Computed values

amorphous InGaZnO4, Zn atom (bonded to 4 O; to 5 O without the defect; 2.59 Å from the defect) at an O vacancy (charge +2; the missing O was bonded to 2 In and 2 Zn; nearest metals Zn at 2.0 Å, In at 2.2 Å, In at 2.5 Å, Zn at 2.6 Å and Ga at 3.1 Å) | r2SCAN (remark: not checked against measurements; a learned potential made the glass; includes a lasting rearrangement of the glass; without the cell's charged background, about 0.2 eV higher per unit of positive charge; with the core hole its sign may differ) | Zn 1s binding energy shift without final-state effects, relative to the Zn average in the defect-free film 0.29 eV | initial-state chemical shift of the Zn 1s XPS binding energy from the same atom's defect-free value 0.42 eV